DFT results

According to r²SCAN, an ordered alloy with Ga substituting for 1 of 4 Al atoms in AlN (aluminum nitride) (P63mc) (wurtzite-type, uncharged Al3GaN4 cell with P3m1 symmetry, Ga ordered into full (0001) monolayers, shear plane (10-10), shear direction [-12-10], stress-free in all other components) has a strain normal to the shear plane at 1.4% shear strain of 0.0 %, a strain normal to the shear plane at 3.5% shear strain of 0.1 %, a strain normal to the shear plane at 7% shear strain of 0.4 %, a strain normal to the shear plane at 10.5% shear strain of 0.9 %, a strain normal to the shear plane at 14% shear strain of 1.5 % and a strain normal to the shear plane at 17.5% shear strain of 2.1 %.
At the PBE0-D3(BJ)//ωB97X-D3(BJ) level, the vapor-phase conversion of Al(CH3)3 and AlH3 into AlH(CH3)2 and AlH2(CH3) by exchange of ligands (remark: not checked against measurements) shows a molar reaction enthalpy Δ_rH at T = 298 K of -1.0 kJ mol⁻¹.
According to r²SCAN+rVV10 + harmonic transition-state theory on rescaled r²SCAN geometries and vibrations, N_i migration in Al3Sc (scandium trialuminide) (Pm-3m) (remark: not checked against measurements) has a base-10 logarithm of the diffusivity D (m²/s) at 100 °C of -21.3, a base-10 logarithm of the diffusivity D (m²/s) at 400 °C of -14.7, a base-10 logarithm of the diffusivity D (m²/s) at 800 °C of -11.6, an activation energy for diffusion from the Arrhenius slope at 400 °C of 1.10 eV and a log10 D_0 (D_0 in m²/s, T = 400 °C) of -6.4.
At the scalar-relativistic r²SCAN level, an isolated system of one neutral chromium atom and one neutral tin atom (lowest unrestricted SCF solution located) (remark: spin-contaminated, so the true ground state's may differ) shows a net number of unpaired spins at a separation of 0.45 Å of 0.00, a net number of unpaired spins at a separation of 1 Å of 0.00, a net number of unpaired spins at a separation of 1.1 Å of 0.00, a net number of unpaired spins at a separation of 1.2 Å of 2, a net number of unpaired spins at a separation of 1.4 Å of 4 and a net number of unpaired spins at a separation of 1.5 Å of 4.
According to r²SCAN, a Zn atom (neighbours O at 1.95, 1.97, 2.05 and 2.09 Å; nearest metal Ga at 3.21 Å; 3.27 Å from the defect) at an O vacancy (charge +1; the missing O was bonded to 3 Ga; nearest metals Ga at 1.8 Å, Ga at 2.4 Å, Ga at 2.8 Å, Ga at 2.9 Å and Ga at 3.1 Å) in a-In–Ga–Zn–O with cation ratio In:Ga:Zn = 1:4:1 (remark: a learned potential made the glass; this form is never the stable one in HSE06) has a site-projected s spin magnetisation (PAW sphere) of 0.000 electrons, a p-projected spin density integrated over the atomic PAW sphere of 0.001 electrons and a d spin density integrated over the atom's PAW sphere of 0.005 electrons.
According to rev-vdW-DF2//r²SCAN+rVV10, the reaction Mo(MeCp)(CO)2(NO) → Mo(MeCp)(CO)(NO)* + CO (Mo(MeCp)(CO)2(NO) = dicarbonyl(methylcyclopentadienyl)(nitrosyl)molybdenum) on amorphous TiO2 film surface with an areal OH density of 4.1/nm² (1.46 nm² of surface per supercell) (remark: not checked against measurements; one patch of a glass that a learned potential made) has an energy change of reaction from isolated reactants to adsorbed products of 0.46 eV, a reaction energy from the separated reactants to the separated products of 0.57 eV, a reaction energy between isolated reactants and isolated products, surface annealed of 0.43 eV and a product desorption energy of 0.11 eV.
According to ωB97M-V/SMD//B3LYP-D4 with no outer waters, the [TiCl5(H2O)]⁻(aq) → [TiCl5]⁻(aq) step (octahedral → TBP, both in the singlet state) (water in the balanced reaction taken as liquid) (remark: not checked against measurements) has a ΔG°(25 °C) of 19.0 kJ mol⁻¹.
According to r²SCAN+rVV10, the reaction O-[C3H9Si]* + Ru(acac)3 → O-Ru(acac)2* + [C3H9Si]acac (Ru(acac)3 = tris(acetylacetonato)ruthenium) at a full inhibitor layer of (dimethylamino)trimethylsilane (bound by SiMe3(NMe2) + H* → SiC3H9* + C2H7N; 2.8 per nm²), less one molecule per cell, on amorphous SiO2 film surface with an areal OH density of 4.1/nm² (1.45 nm² of surface per supercell) (remark: not checked against measurements; one patch of a glass that a learned potential made; the slab has a lower form) has an energy change of reaction from isolated reactants to adsorbed products of 0.72 eV and a reaction energy from the separated reactants to the separated products of 1.85 eV.
According to r²SCAN, an O atom (bonded to 1 In, 2 Ga and 1 Zn; 2.73 Å from the defect) at an O vacancy (charge 0; the missing O was bonded to 1 In and 2 Ga; nearest metals Ga at 1.5 Å, Ga at 1.5 Å, In at 2.3 Å, Ga at 2.7 Å and Ga at 3.5 Å) in a-In–Ga–Zn–O with cation ratio In:Ga:Zn = 2:3:1 (remark: not checked against measurements; a learned potential made the glass; with the core hole its sign may differ) has an O 1s BE shift (initial state only) vs. mean O BE of the defect-free film of 0.37 eV and an initial-state O 1s core-level shift (CLS) from the same atom's binding energy in the pristine structure of -0.04 eV.
At the PBEsol on HSE06 geometries level, the model's 5 O atoms bonded to three Y and one Si in the amorphous SiO2 in a stack of a-Y2O3-coated a-SiO2 (remark: atoms' shifts narrowly missed their lab check; one small model of the interface; includes this model's interface dipole) shows an avg. initial-state O 1s CLS vs. mean BE in the a-Y2O3 interior of 0.94 eV, a minimum O 1s binding-energy shift in the initial-state approximation, referenced to the mean line inside the amorphous Y2O3 layer of 0.59 eV and a maximum initial-state O 1s core-level shift relative to the mean line inside the amorphous Y2O3 of 1.18 eV.
At the B2GP-PLYP-D3(BJ)//ωB97X-D3(BJ) level, the gas-phase dissociation AlH2(NMe2) → AlH(NMe2) + H (remark: not checked against measurements) shows a BDE(0 K) of 3.57 eV.
At the r²SCAN+rVV10//rev-vdW-DF2 level, CHCHC* → C2H2* + C* on Ni/Si-terminated NiSi(111) (remark: the same calculation in rev-vdW-DF2 missed its lab check; the surface itself rearranges; a much lower path may exist) shows an E_a from the adsorbed reactant of 1.86 eV.
According to rev-vdW-DF2, the reaction SiI* → I* + Si* on Si-terminated MnP-type RhSi(011) (axes b < a < c) (remark: not checked against measurements) has a ΔE_r (each adsorbed species calculated separately) of -0.35 eV.
According to LAK on r²SCAN geometries, an O atom (bonded to 4 In; 2.72 Å from the defect) at an O vacancy (charge +2; the missing O was bonded to 4 In; nearest metals In at 2.3 Å, In at 2.3 Å, In at 2.3 Å, In at 2.5 Å and In at 3.3 Å) in amorphous indium-zinc oxide (1:1 In:Zn) (remark: such values missed their lab check; a learned potential made the glass; the structure isn't a minimum in HSE06; includes a lasting rearrangement of the glass) has a C_Q (e²qQ/h) of ¹⁷O of 3.09 MHz.
According to GGA-PBEsol, antipolar orthorhombic (Pbca) ZrO2 with Ga on 6.25% of the cation sites and Ta on 6.25% of the cation sites (stress-free, one quasi-random Zr28Ga2Ta2O64 cell) (remark: not checked against measurements) has an energy relative to the polar o-phase (Pca2_1) of 4.2 meV per formula unit.
According to HSE06 on r²SCAN geometries, an In atom (bonded to 6 O; 3.67 Å from the defect) at an O vacancy (charge +2; the missing O was bonded to 4 In; nearest metals In at 2.3 Å, In at 2.3 Å, In at 2.6 Å, In at 2.6 Å and In at 3.3 Å) in amorphous In-Ga-Zn oxide (In:Ga:Zn = 4:2:3) (remark: such values missed their lab check, which had only other elements; a learned potential made the glass) has a ¹¹⁵In NMR quadrupolar coupling parameter C_Q of -300 MHz.
According to HSE06, a nearest-neighbor v_Zn–Li_Zn pair in zincite (zinc oxide) (charge-state-specific ground-state geometry) (remark: not checked against measurements) has a lowest eigenvalue of the elastic dipole tensor in charge state -2, with the Fermi level at the VBM (positive for lattice expansion) of -0.3 eV, an elastic dipole tensor, middle principal component, q = -2, E_F at VBM, positive if the defect expands the lattice of 0.3 eV and a maximum eigenvalue of the elastic dipole tensor P_ij for q = -2 and E_F = E_VBM (positive = expansive) of 0.6 eV.
At the PBEsol ΔSCF on HSE06 geometries level, an O atom (bonded to 1 Ga at 1.91 Å, 2 Zn at 2.02 to 2.27 Å and 1 In at 2.25 Å; 2.4 Å from the defect's centre; 5.1 Å into the amorphous InGaZnO4 from the interface) at an O vacancy (charge 0; 6.4 Å into the amorphous InGaZnO4 from the interface) in a stack of amorphous Al2O3 on amorphous InGaZnO4 (remark: atoms' shifts narrowly missed their lab check; one small model of the interface) shows an O 1s CLS vs. mean BE inside defect-free a-InGaZnO4 of 0.26 eV, an oxygen 1s chemical shift excluding final-state screening, referred to the average photoemission line inside the amorphous InGaZnO4 film without the defect of 0.45 eV and a screening contribution to the O 1s binding-energy shift with respect to the average inside the a-InGaZnO4 without the defect of -0.19 eV.
At the ωB97X-D3(BJ) level, gaseous IrH(CH2CHCH2)(SiHCl2)(CO)2 shows a molecular dipole moment of 5.45 D.
According to r²SCAN+rVV10, antiparallel BL PtSe2 in the AbC AcB → AbC BaC sliding transition (ε_biaxial = -4%, registry given bottom first, anions in caps) (remark: not checked against measurements) has a shear domain-wall energy per unit length in the FK model of 0.744 eV/nm, an energy per unit length of a tensile strain soliton (FK model) of 1.298 eV/nm and a tensile DW width (FK model) of 5.98 nm.
At the RPBE//r²SCAN+rVV10 level, the etch step *RuCl + *Cl → RuCl2(g) (the Ru is an adatom, and takes Cl from the terrace) on Ru(0001) with its terrace covered by 1.0 Cl per nm² (periodic surface cell, 1.01 nm² in area) (remark: not checked against measurements; a higher saddle may lie on the way; the open-shell product is less sure) shows a highest overall barrier between any state and a later state, with the desorption step counted of 3.94 eV.
At the HSE06 (relaxed in HSE06) level, N on O's site in amorphous InGaZnO4 of low density (4.75 g/cm³) (at an O site originally bonded to Ga at 1.82 Å, In at 2.06 Å, In at 2.11 Å, Fermi level at the conduction band minimum, against ½N2 and ½O2) (remark: a learned potential made the glass; not checked against measurements, and a related check on crystals missed; one site in one model) shows a formation energy at charge +1 of 5.74 eV, a formation energy at charge 0 of 4.80 eV and a formation energy at charge -1 of 4.34 eV.
According to ωB97M-V without VV10//ωB97X-D3(BJ), gaseous AlMe2Et (name: ethyldimethylaluminium) (remark: not checked against measurements) has a static isotropic electronic polarizability α_iso of 11.7 Å³.
According to r²SCAN, MoSi2 (molybdenum disilicide) (I4/mmm) (C11b phase, tensile loading in the [100] direction with the other stresses relaxed, hydrostatic pressure fixed at 8 GPa, stress and strain measured from the hydrostatically loaded state) (remark: past the first instability in r2SCAN) has a length of the most stretched Si–Si bond at 15% tensile strain of 2.710 Å, a length of the most stretched Si–Si bond at 16% tensile strain of 2.718 Å, a length of the most stretched Si–Si bond at 17.5% tensile strain of 2.730 Å and a length of the most stretched Si–Si bond at 20% tensile strain of 2.745 Å.
At the optB88-vdW//rev-vdW-DF2 level, surface decomposition of CHNH* to CNH* + H* on the Al termination of Al3Ti(110) (remark: not checked against measurements) shows a ΔE_r (each adsorbed species calculated separately) of 0.58 eV.
At the r²SCAN+rVV10 level, a free-standing (0001) film of 2 cation layers cut from wurtzite (P63mc) GaN (2×2 cell, with 1 × (N³⁻ added on the positive face and N³⁻ taken off on the negative face) per 35 Å² cell, faces named by its polarization as cut) (remark: not checked against measurements; the film left that phase as it relaxed, and what it became depends on the search; the phase may yet survive in DFT) shows a relaxation of the metal-layer spacing d_1,2 compared with the bulk crystal (first layer on the positive side of the polarization) of 2.4 %.
At the r²SCAN+rVV10 on rescaled rev-vdW-DF2 geometries level, a single Ge_Al defect in the first atomic layer of RuAl(110) (Al/Ru termination) (remark: the same calculation in rev-vdW-DF2 missed its lab check on pure metals; the slab may have a lower magnetic state) shows a substitutional energy of Ge at the Al site (μ_Ge and μ_Al from the pure solids) of -0.07 eV and an E_seg (vs. equivalent site 4.2 Å deep, negative when this site is preferred) of -0.54 eV.
According to transition-state theory with Eckart tunneling on PBE0-D3(BJ)//ωB97X-D3(BJ), the gas-phase reaction Si(CH3)3(OCH3) + SiH3NHSiH3 → Si(CH3)3(N(SiH3)2) + CH3OH (second reactant: a molecular model of an imide bridge; surface modeled: silicon nitride) (remark: not checked against measurements) has a log10 of the bimolecular rate constant in cm³/(molecule·s) at 100 °C (high-pressure limit) of -37.4, a log10 of the bimolecular rate constant in cm³/(molecule·s) at 200 °C (high-pressure limit) of -33.0, a log10 of the bimolecular rate constant in cm³/(molecule·s) at 300 °C (high-pressure limit) of -30.0 and a log10 of the bimolecular rate constant in cm³/(molecule·s) at 400 °C (high-pressure limit) of -27.9.
At the r²SCAN level, hydrogen interstitial (H_i) in a-In-Ga-Zn-O with In:Ga:Zn = 1:2:1 (O–(3 In, 1 Ga) sites, mean value) (remark: a learned potential made the glass; not checked against measurements) shows an energy relative to the average O site, charge +1 of 0.24 eV.
At the r²SCAN level, the L12 Al3Sc(111) / 2 atomic planes of rock-salt TiN(001) / L12 Al3Sc(111) junction (aligned leads, parallel close-packed directions, layers given bottom to top with 3, 10 and 3 surface cells, strained no more than 2.3%) (remark: an idealized interface) shows an interfacial separation between TiN and the underlying Al3Sc of 2.58 Å, a shortest Al-N distance across the bottom TiN/Al3Sc interface of 2.12 Å, a shortest Al-Ti distance across the bottom TiN/Al3Sc interface of 2.78 Å, a shortest Sc-N distance across the bottom TiN/Al3Sc interface of 2.38 Å and a shortest Sc-Ti distance across the bottom TiN/Al3Sc interface of 3.04 Å.
At the r²SCAN level, interstitial H near the interface of SiO2 on Si0.5Ge0.5(001) strained to Si (5.6 Å into the amorphous SiO2 from interface 1, bonded to 1 O at charge +1, bonded to 1 Si at charge -1) (remark: one site in one model; its depth differs with its charge; the same calculation in HSE06 missed its lab check) shows an effective Hubbard correlation energy U of the defect at charge 0 of -1.17 eV.
According to ωB97M-V//ωB97X-D3(BJ), the gas-phase dissociation GeH(OMe)3⁻ → Ge(OMe)3 + H⁻ (remark: not checked against measurements; the ion is at best metastable) has a dissociation energy at 0 K of 2.44 eV.